DFT results

r2SCAN+rVV10 shifted to the HSE06 gap predicts that ordered Cs0.6Li0.4I [Imm2] has a zero-frequency electronic refractive index of 1.84, an ε∞ of 3.38, an index of refraction n for 589 nm light of 1.88, a long-wavelength Δn of 0.006, a birefringence (λ = 589 nm) of 0.008 and an Abbe no. of 26.

r2SCAN+rVV10 shifted to the HSE06 gap gives C24H20N6O2 [P-1] a zero-frequency electronic refractive index of 1.85, an ε∞ of 3.43, an index of refraction n for 589 nm light of 1.92, a long-wavelength Δn of 0.432, a birefringence (λ = 589 nm) of 0.494 and an Abbe no. of 16.

r2SCAN+rVV10 shifted to the HSE06 gap predicts that NaTl2AgI4 [P2/m] has a zero-frequency electronic refractive index of 2.33, an ε∞ of 5.41, an index of refraction n for 589 nm light of 2.49, a long-wavelength Δn of 0.112, a birefringence (λ = 589 nm) of 0.155 and an Abbe no. of 10.

r2SCAN+U shifted to the HSE06 gap predicts that Mn2ZnRb3F9 [P-3m1] has a zero-frequency electronic refractive index of 1.51, an ε∞ of 2.29, an index of refraction n for 589 nm light of 1.52, a long-wavelength Δn of 0.000, a birefringence (λ = 589 nm) of 0.000 and an Abbe no. of 79.

r2SCAN+rVV10 shifted to the HSE06 gap predicts that Cd2Rb2Po2S [C2/m] has a zero-frequency electronic refractive index of 2.51, an ε∞ of 6.30, an index of refraction n for 589 nm light of 2.95, a long-wavelength Δn of 0.183, a birefringence (λ = 589 nm) of 0.401 and an absorption threshold for vertical transitions at α = 1 μm⁻¹ of 1.77 eV.

r2SCAN shifted to the HSE06 gap predicts that EuTiO3Br [C2/m] has a zero-frequency electronic refractive index of 2.12, an ε∞ of 4.50, an index of refraction n for 589 nm light of 2.26, a long-wavelength Δn of 0.110, a birefringence (λ = 589 nm) of 0.153 and an absorption threshold for vertical transitions at α = 1 μm⁻¹ of 2.62 eV.

r2SCAN+rVV10 shifted to the HSE06 gap gives C10H6Br2Cl2CuF2N2 [P2_1/c] a zero-frequency electronic refractive index of 1.81, an ε∞ of 3.26, an index of refraction n for 589 nm light of 1.85, a long-wavelength Δn of 0.257, a birefringence (λ = 589 nm) of 0.270 and an Abbe no. of 24.

r2SCAN shifted to the HSE06 gap gives AmCl3 [P63/m] a zero-frequency electronic refractive index of 1.96, an ε∞ of 3.84, an index of refraction n for 589 nm light of 2.06, a long-wavelength Δn of 0.127, a birefringence (λ = 589 nm) of 0.213 and an absorption threshold for vertical transitions at α = 1 μm⁻¹ of 2.78 eV.